According to SevenNet-l3i5 (machine-learned potential), CaPtSi (P213) has an E_f of -0.98 eV atom⁻¹.

At the rMS-RPBEl level, a V_{Y} (q = 0) center in Cu3YO4 (Pm-3n) (32-atom cell, from the pure elements) (remark: doubtful: it includes the strain energy of another functional's geometry) shows an energy of formation of 6.79 eV.

At the rev-vdW-DF2 level, PtCaP (110) (Pmc2_1) (11.5 Å film) shows an ionization potential (IP) of 3.73 eV.

According to PBEsol+DMFT, Pd8CoFe2 (C2/m) has a max. long-lived d moment (PM state) of 2.959 μ_B and a largest unscreened (instantaneous) d-shell local moment of 3.074 μ_B.

According to BEEF-vdW, RhTiBaP2 (100) (I-4m2) (5.9 Å film) (remark: doubtful: it includes the strain energy of another functional's geometry) has a surface energy per unit area of 1.39 J/m2.

According to DFT-PBEsol, Ir3Ru (R-3m) has a DOS within ~0.2 eV of E_F of 0.901 states/eV per atom and a mean carrier speed at the Fermi energy of 6.580 10⁵ m/s.

According to DFT (r2SCAN), a (0001) slab of CuAu3 (about 12 Å thick ({0001} on the underlying hexagonal axes), with Pd for the outermost Au) has an E_vac − E_F of 5.05 eV.

At the HISS level, Na8SbSe7 (P-6m2) (close pair) (remark: doubtful) shows a computed maximum gap around the Fermi energy of 0.693 eV.

According to DFT (r2SCAN), a neutral Ga-on-Ti antisite in HfTiNi2Cu2Ga2 (P-4m2) (32-atom cell) has a mean outward relaxation of the nearest neighbours around the defect of -0.055 Å and a maximum host-atom displacement of 0.121 Å.

According to DFT-PBEsol, RuTl2Cl2Br4 (110) (C2/m) (5.7 Å film) has a DOS within ~0.2 eV of E_F of 0.642 states/eV per atom, a spin polarization P close to the Fermi level of -90.51 % and a largest on-site spin moment of 1.197 μ_B.

At the PET-OMAD-S (machine-learned potential) level, GaZr3Hf3Sb2 (10-10) (P-62m) (13.0 Å film) shows a surface energy per unit area of 1.59 J/m2.

At the DFT-PBEsol level, Si (110) (Ia-3) (7.0 Å film, hydrogen-capped) shows an EA of 3.66 eV.

According to DFT (r2SCAN), an Au_{Ag} center in HgAg2Se2 (P-1) (1 in 14) has a lattice parameter a of 4.432 Å, a cell length b of 4.402 Å, a unit-cell parameter c of 6.719 Å, an average of the 2 shortest interatomic distances from the doping site of 2.459 Å and a relative variation of the volume per atom of -0.033 %.

At the DFT (r2SCAN) level, the (001) surface of IrPt (I41/amd) (3.9 Å film) shows a mean distance to the closest neighbouring atom of 2.604 Å, a slab thickness between the outermost nuclei of 1.944 Å and a smallest interatomic separation of 2.557 Å.

According to BLYP, AlIn5N3As3 (P31m) has a computed bandgap energy of 0.00 eV.

According to r2SCAN+rVV10, a Cd_{In} center (site 4 of 5) in AlIn5As3Sb3 (Pm) (1 in 10) has a computed occupied-unoccupied gap of 0.000 eV.